We ran PBEsol+DMFT on FeRu₃La₂ in R3̄m, rhombohedral and found that its largest local d moment surviving at long times in the paramagnet is 2.204 μB and its maximum equal-time d-shell moment is 2.579 μB. When Ni₅Rh₃Ag in Fmm2, orthorhombic is calculated with HSE, the electronic DOS in a window of about ±0.4 eV centered on the Fermi energy is 0.442 states/eV per atom, the spin polarization near the Fermi level is -44.11 % and the largest atomic spin magnetic moment is 1.104 μB.